Computed values

Task: estimate the HSEsol result for the (001) surface of V3B3C (Cmcm) (7.4 Å film).
Answer: WF 4.59 eV

Q: What does HSE06 hybrid DFT give for a neutral Ge vacancy (site 2 of 2) in GeSi3 (P31m) (72-atom cell, Si-rich) (remark: doubtful: it includes the strain energy of another functional's geometry)?
A: The formation enthalpy is 4.20 eV.

Q: What does HSE06 hybrid DFT give for the (10-10) surface of Ba7Sr4Ca (P-3m1) (17.5 Å film)?
A: The WF is 2.32 eV.

Task: estimate the r2SCAN+rVV10 result for Ge4Bi3InTe10 (Pm).
Answer: D(E) averaged from about 0.4 eV below to about 0.4 eV above EF 0.205 states/eV per atom

Task: estimate the r2SCAN+D3(BJ) result for V_I^{×} (site 3 of 4) in TeI4 (P-1) (I-rich limit, 30-atom supercell) (remark: doubtful: it includes the strain energy of another functional's geometry).
Answer: formation enthalpy 1.44 eV

Task: estimate the SCAN+rVV10 result for V_O^{×} in cubic SrTiO3 (Pm-3m) (40-atom cell, μi = μi(pure element)) (remark: doubtful: it includes the strain energy of another functional's geometry).
Answer: formation enthalpy 6.25 eV

Task: estimate the HISS result for a (100)-oriented film of Ti2Pd2Ag (≈15-Å-thick layer, indices in the ordered crystal's lattice basis) (remark: doubtful: the cells may be in different spin or electronic states, so their differences needn't come from the stated change).
Answer: D(E) averaged from about 0.2 eV below to about 0.2 eV above EF 0.558 states/eV per atom

Task: estimate the HSE06 hybrid DFT result for Sc2Pt10SiGe (I4/mmm) (remark: doubtful: it includes the strain energy of another functional's geometry).
Answer: mixing energy relative to ScPt5Si and ScPt5Ge in the P4/mmm structure 3.655 meV/atom